Simulation summary

| compound | case | functional | binding energy of the lowest singlet exciton by the Bethe-Salpeter equation [eV] | height of the first bright exciton above the lowest singlet [meV] | separation of the lowest singlet from the first that isn't dark [meV] | total oscillator strength of the first bright exciton [per nm³] | best-polarised oscillator strength of the first bright exciton [per nm³] | height of the lowest singlet exciton above the lowest triplet [meV] |
|---|---|---|---|---|---|---|---|---|
| lakargiite (ZrCaO$_3$) | gap: G0W0 | the Bethe-Salpeter equation (on r²SCAN's bands) | 0.555 | 34 | 34 | 1.20 | 3.6 | 68.4 |